DFT results

PBE0-D3(BJ)/SMD//B3LYP-D4 with no outer waters predicts that the aqueous equilibrium [CrCl3(H2O)3] + Cl⁻ ⇌ [CrCl4(H2O)2]⁻ + H2O (remark: the same calculation in ωB97M-V/SMD missed its lab check; the method's mean absolute error on like measurements is 8.8 log units) has a common logarithm of the equilibrium binding constant at 25 °C of 3.8.
r2SCAN-D4/SMD//B3LYP-D4 with 12 explicit outer waters predicts that the equilibrium [GaF3(H2O)3](aq) + F⁻(aq) ⇌ [GaF4(H2O)2]⁻(aq) + H2O (remark: the same calculation in ωB97M-V/SMD missed its lab check; the method's mean absolute error on like measurements is 1.9 log units) has a common logarithm of the equilibrium binding constant at 25 °C of 1.2.
ωB97M-V/SMD//B3LYP-D4 with 12 explicit outer waters plus a DLPNO-CCSD(T) correction found without them gives [Pd(H2O)4]²⁺ + C3H4N2 ⇌ [Pd(C3H4N2)(H2O)3]²⁺ + H2O in water (ligand, in any protonation state: pyrazole) (remark: the same calculation in ωB97M-V/SMD missed its lab check; the method's mean absolute error on like measurements is 2.3 log units; a structure keeps a stray imaginary mode) a common logarithm of the equilibrium binding constant at 25 °C of 10.0.
LC-ωPBE-D3(BJ)/SMD//B3LYP-D4 with no outer waters predicts that the aqueous equilibrium [YF2(H2O)6]⁺ + F⁻ ⇌ [YF3(H2O)4] + 2 H2O (remark: the same calculation in ωB97M-V/SMD missed its lab check; the method's mean absolute error on like measurements is 8.8 log units) has a common logarithm of the equilibrium binding constant at 25 °C of 15.2.
ωB97M-V/SMD//B3LYP-D4 with 12 explicit outer waters plus a DLPNO-CCSD(T) correction found without them gives the aqueous equilibrium [SiF4(H2O)2] + F⁻ ⇌ [SiF5(H2O)]⁻ + H2O (remark: the same calculation in ωB97M-V/SMD missed its lab check; the method's mean absolute error on like measurements is 2.3 log units) a common logarithm of the equilibrium binding constant at 25 °C of 7.3.
LC-ωPBE-D3(BJ)/SMD//B3LYP-D4 with no outer waters predicts that the ligand substitution [Co(H2PO4)(H2O)5]⁺ + H2PO4⁻ → [Co(H2PO4)2(H2O)4] + H2O in aqueous solution (ligand, in any protonation state: phosphate) (remark: the same calculation in ωB97M-V/SMD missed its lab check; the method's mean absolute error on like measurements is 8.8 log units) has a common logarithm of the equilibrium binding constant at 25 °C of 7.8.
r2SCAN-D4/SMD//B3LYP-D4 with 12 explicit outer waters gives the aqueous equilibrium [Ti(H2O)7]⁴⁺ + F⁻ ⇌ [TiF(H2O)5]³⁺ + 2 H2O (remark: the same calculation in ωB97M-V/SMD missed its lab check; the method's mean absolute error on like measurements is 1.9 log units) a common logarithm of the equilibrium binding constant at 25 °C of 16.0.
ωB97M-V/C-PCM//B3LYP-D4 with no outer waters predicts that the aqueous equilibrium [Fe(H2O)6]²⁺ + C2H6O7P2²⁻ ⇌ [Fe(C2H6O7P2)(H2O)4] + 2 H2O (ligand, in any protonation state: 1-hydroxyethane-1,1-diphosphonate) (remark: the same calculation in ωB97M-V/SMD missed its lab check) has a common logarithm of the equilibrium binding constant at 25 °C of 22.2.
PBE0-D3(BJ)/SMD//B3LYP-D4 with 12 explicit outer waters predicts that the formation of [Ru(C3H6NO3)(H2O)4]²⁺ and 2 H2O from [Ru(H2O)6]³⁺ and C3H6NO3⁻ in aqueous solution (ligand, in any protonation state: L-serinate) (remark: the same calculation in ωB97M-V/SMD missed its lab check; the method's mean absolute error on like measurements is 2.2 log units) has a common logarithm of the equilibrium binding constant at 25 °C of 14.7.
r2SCAN-D4/SMD//B3LYP-D4 with 12 explicit outer waters gives the equilibrium [BiCl3(H2O)3](aq) + Cl⁻(aq) ⇌ [BiCl4(H2O)2]⁻(aq) + H2O (remark: the same calculation in ωB97M-V/SMD missed its lab check; the method's mean absolute error on like measurements is 1.9 log units) a common logarithm of the equilibrium binding constant at 25 °C of 0.4.
r2SCAN-D4/SMD//B3LYP-D4 with no outer waters gives the reaction [Ga(H2O)6]³⁺ + CH4N2O ⇌ [Ga(CH4N2O)(H2O)5]³⁺ + H2O in aqueous solution (ligand, in any protonation state: urea) (remark: the same calculation in ωB97M-V/SMD missed its lab check; the method's mean absolute error on like measurements is 8.8 log units) a common logarithm of the equilibrium binding constant at 25 °C of 2.8.
ωB97M-V/SMD//B3LYP-D4 with no outer waters predicts that the aqueous equilibrium [Cu(H2O)4]⁺ + SO4²⁻ ⇌ [Cu(SO4)(H2O)3]⁻ + H2O (ligand, in any protonation state: sulfate) (remark: this method missed its lab check; the method's mean absolute error on like measurements is 8.1 log units) has a common logarithm of the equilibrium binding constant at 25 °C of 6.6 and a standard molar Gibbs energy of reaction at 25 °C of -37.7 kJ mol⁻¹.
PBE0-D3(BJ)/SMD//B3LYP-D4 with no outer waters gives the aqueous equilibrium [Sc(H2O)7]³⁺ + Cl⁻ ⇌ [ScCl(H2O)7]²⁺ (remark: the same calculation in ωB97M-V/SMD missed its lab check; the method's mean absolute error on like measurements is 8.8 log units) a common logarithm of the equilibrium binding constant at 25 °C of 6.3.
DLPNO-CCSD(T)/CBS//B3LYP-D4 plus ωB97M-V/SMD solvation with no outer waters predicts that the solution-phase equilibrium NH3 + [Sn(NH3)(H2O)5]²⁺ ⇌ [Sn(NH3)2(H2O)2]²⁺ + 3 H2O (solvent: water) (remark: the same calculation in ωB97M-V/SMD missed its lab check; the method's mean absolute error on like measurements is 9.5 log units) has a common logarithm of the equilibrium binding constant at 25 °C of 8.7.
ωB97M-V/C-PCM//B3LYP-D4 with no outer waters predicts that the aqueous equilibrium [Cd(HO2)2(H2O)4] + HO2⁻ ⇌ [Cd(HO2)3(H2O)2]⁻ + 2 H2O (ligand, in any protonation state: peroxide) (remark: the same calculation in ωB97M-V/SMD missed its lab check) has a common logarithm of the equilibrium binding constant at 25 °C of 10.1.
ωB97M-V/SMD//B3LYP-D4 with 12 explicit outer waters gives the aqueous equilibrium [Ag(H2O)4]⁺ + CH2N5⁻ ⇌ [Ag(CH2N5)(H2O)] + 3 H2O (ligand, in any protonation state: 5-aminotetrazolate) (remark: this method missed its lab check; the method's mean absolute error on like measurements is 1.8 log units) a common logarithm of the equilibrium binding constant at 25 °C of 1.9 and a standard molar Gibbs energy of reaction at 25 °C of -10.7 kJ mol⁻¹.